First-principles data

| Crystal | Case | Method | Result |
|---|---|---|---|
| wurtzite AlN | complex of a Ca substitutional on Al and a Li substitutional on Al, charge -2, spin 1/2, about Cs symmetry, nucleus: N with 2 Al at 1.83 Å, 1 Li at 2.07 Å and 1 Ca at 2.16 Å, with the most spin | PBEsol on HSE06 geometries | a_iso(¹⁴N) 17.8 MHz; ¹⁴N anisotropic hyperfine constant b (A∥ = a + 2b) 28.3 MHz; ¹⁴N nuclear quadrupole coupling constant 4.51 MHz; N↑ − N↓ in the atom's Voronoi cell 0.616 electrons |
| hexagonal GaN | complex of an Al substitutional on Ga and a Zn substitutional on Ga, charge 0, spin 1/2, about C1 symmetry, nucleus: N with 3 Ga at 1.91 to 1.95 Å and 1 Zn at 1.98 Å, 3.34 Å from the atom with the most spin | HSE06 | a_iso(¹⁴N) 1.86 MHz; ¹⁴N anisotropic hyperfine constant b (A∥ = a + 2b) 2.82 MHz; N↑ − N↓ in the atom's Voronoi cell 0.051 electrons; local s-channel spin population (PAW-sphere projection) 0.001 electrons; p contribution to the site's PAW-sphere spin magnetisation 0.038 electrons |
| c-BN | complex of a C substitutional on B and a S substitutional on N, charge +1, spin 1/2, about C3v symmetry, nucleus: N with 4 B at 1.53 to 1.58 Å, 4.39 Å from the atom with the most spin, mean of 3 alike | PBEsol on HSE06 geometries | a_iso(¹⁴N) 2.93 MHz; ¹⁴N anisotropic hyperfine constant b (A∥ = a + 2b) 0.39 MHz; N↑ − N↓ in the atom's Voronoi cell 0.009 electrons |